When MnTiO3 [Pnma] is calculated with r2SCAN+U, the elastic shear modulus is 104 GPa and the modulus of elasticity is 268 GPa.

When Ti(CO3)2 [P21/c] is calculated with DFT (r2SCAN), the elastic shear modulus is 27 GPa and the modulus of elasticity is 65 GPa.

We ran DFT (r2SCAN) on As [R-3m] and found that its elastic shear modulus is 14 GPa and its modulus of elasticity is 33 GPa. In experiments on As (α-As, R-3m), the Young's modulus is 22 GPa.

When BaMn2O(AsO4)2 [C2] is calculated with r2SCAN+U, the elastic shear modulus is 28 GPa and the modulus of elasticity is 73 GPa.

When Ni3PdSi4 [P21/m] is calculated with DFT (r2SCAN), the elastic shear modulus is 80 GPa and the modulus of elasticity is 208 GPa.

When MoF3 [R-3c] is calculated with r2SCAN+U, the elastic shear modulus is 20 GPa and the modulus of elasticity is 48 GPa.

We ran DFT (r2SCAN) on K2GeSi6O15 [Cc] and found that its elastic shear modulus is 42 GPa and its modulus of elasticity is 99 GPa.

When ordered ZnTe0.5S0.5 [I-42d] is calculated with DFT (r2SCAN), the elastic shear modulus is 30 GPa and the modulus of elasticity is 78 GPa.